First-principles data

crystal	symmetry	case	theory	mean atomic volume [Å³ per atom]
orthorhombic BaPbBi2	No. 63	-	DFT-PBEsol	35.0
monoclinic As2SeS2O2	No. 15	-	rev-vdW-DF2	18.7
In3AlNAs3	P3m1	-	SevenNet-0 (machine-learned potential)	24.4
trigonal MgZn2O3	No. 156	ε_[11-20] = -1.2%, uniaxial	SevenNet-l3i5+D3(BJ) (machine-learned potential)	12.0
orthorhombic SbNO2Cl6	No. 65	-	SevenNet-l3i5+D3(BJ) (machine-learned potential)	24.1
monoclinic Hg2Be3Se3Te2	No. 8	ε_[010] = -2%, uniaxial	hybrid DFT (HSE06)	23.2
Fe4IrRhSi2	P-4m2	-	DFT (r2SCAN)	12.1
tetragonal BaMn2Ge2	No. 139	FM	DFT-PBEsol	20.3